First-principles data

Crystal  Symmetry  Method  Result
Br₃ClLi₂Mg  Amm2  PBEsol  bulk modulus K 23 GPa
Br₆CsHgY  P312  r2SCAN+D3(BJ)  volume 40 Å^3/atom